Relaxed structures from a DFT study of a free-standing 4.96 nm thick (010) film of TiSi2 (Cmcm); 36 atomic layers, both faces Si-terminated and cut 1.99 Å above the next Ti layer

They can include metastable forms, forms that only their symmetry keeps from distorting, and reference structures, such as a clean host or a free molecule. Many lattices were held, and may come from another functional.

A film (30 Si and 14 Ti atoms), relaxed in PBEsol:
44
Lattice="3.5282 0 0 0 3.5661 0 0 0 62.3" pbc="T T F"
Si 0 0.892 7.648
Si 1.764 2.675 7.567
Ti 0 2.675 9.696
Si 1.764 0.892 10.102
Si 1.764 2.675 11.773
Ti 0 0.892 12.403
Si 1.764 0.892 14.367
Si 0 2.675 14.354
Ti 1.764 2.675 16.35
Si 0 0.892 16.902
Si 0 2.675 18.51
Ti 1.764 0.892 19.091
Si 0 0.892 21.075
Si 1.764 2.675 21.063
Ti 0 2.675 23.049
Si 1.764 0.892 23.623
Si 1.764 2.675 25.228
Ti 0 0.892 25.808
Si 1.764 0.892 27.793
Si 0 2.675 27.783
Ti 1.764 2.675 29.768
Si 0 0.892 30.347
Si 0 2.675 31.953
Ti 1.764 0.892 32.532
Si 0 0.892 34.517
Si 1.764 2.675 34.507
Ti 0 2.675 36.492
Si 1.764 0.892 37.072
Si 1.764 2.675 38.677
Ti 0 0.892 39.251
Si 1.764 0.892 41.237
Si 0 2.675 41.225
Ti 1.764 2.675 43.209
Si 0 0.892 43.79
Si 0 2.675 45.398
Ti 1.764 0.892 45.95
Si 0 0.892 47.946
Si 1.764 2.675 47.933
Ti 0 2.675 49.897
Si 1.764 0.892 50.527
Si 1.764 2.675 52.198
Ti 0 0.892 52.604
Si 1.764 0.892 54.733
Si 0 2.675 54.652

A film (30 Si and 14 Ti atoms), relaxed in r2SCAN:
44
Lattice="3.5282 0 0 0 3.5661 0 0 0 62.3" pbc="T T F"
Si 0 0.892 7.532
Si 1.764 2.675 7.451
Ti 0 2.675 9.595
Si 1.764 0.892 10.043
Si 1.764 2.675 11.68
Ti 0 0.892 12.344
Si 1.764 0.892 14.317
Si 0 2.675 14.308
Ti 1.764 2.675 16.308
Si 0 0.892 16.891
Si 0 2.675 18.468
Ti 1.764 0.892 19.075
Si 1.764 2.675 21.049
Si 0 0.892 21.059
Ti 0 2.675 23.036
Si 1.764 0.892 23.633
Si 1.764 2.675 25.207
Ti 0 0.892 25.809
Si 1.764 0.892 27.791
Si 0 2.675 27.782
Ti 1.764 2.675 29.765
Si 0 0.892 30.363
Si 0 2.675 31.937
Ti 1.764 0.892 32.535
Si 0 0.892 34.518
Si 1.764 2.675 34.509
Ti 0 2.675 36.491
Si 1.764 0.892 37.093
Si 1.764 2.675 38.667
Ti 0 0.892 39.264
Si 0 2.675 41.241
Si 1.764 0.892 41.251
Ti 1.764 2.675 43.225
Si 0 0.892 43.832
Si 0 2.675 45.409
Ti 1.764 0.892 45.992
Si 0 0.892 47.992
Si 1.764 2.675 47.983
Ti 0 2.675 49.956
Si 1.764 0.892 50.62
Si 1.764 2.675 52.257
Ti 0 0.892 52.705
Si 1.764 0.892 54.849
Si 0 2.675 54.768
